Computed values

At the DFT (PBEsol) level, ordered BaGe0.5Si0.5N2 [I-4] shows a single-crystal elastic constant C13 of 100.7 GPa, a single-crystal elastic constant C33 of 131.1 GPa, a single-crystal elastic constant C44 of 62.21 GPa, an isotropic Poisson ratio (VRH) of 0.322, a longitudinal acoustic velocity (polycrystalline average) of 5.691 km s⁻¹ and a shear sound speed (polycrystalline) of 2.919 km s⁻¹.

At the rVV10 level, FeTaCSe2 [P3m1] shows a K0 of 63 GPa.